First-principles data

r²SCAN predicts that Rb2NiP2 (Imma) has a volume of 43 Å³/atom.
r²SCAN gives Sc₂Pt₂Sn (P4/mbm) a volume of 19 Å³/atom.
r²SCAN gives RbK2VO4 (Cc) a formation energy of -2.3 eV/atom.
r2SCAN+D4 with independent particles and HSE06's gap, where absorption reaches 1 per μm gives AsN₃S₂₀Cl₄ (P1) (gap: HSE06, wavelength: 589, thickness: 500) a photon energy at which absorption reaches 1 per μm of 2.91 eV.
r²SCAN predicts that RbZn3Sb3 (Fmmm) has a formation energy of -0.2 eV/atom.
r2SCAN+U predicts that Na2NiMn4Cl13 (C2/m) has a volume of 23 Å³/atom.
GGA-PBE predicts that perovskite TbScO₃ has a density of 6.65 g/cm³ and an energy above competing phases of 22 meV/atom.
r²SCAN predicts that Sm₅Mg₁₂Ru₄Cd₃ (Cmmm) has a volume of 22 Å³/atom.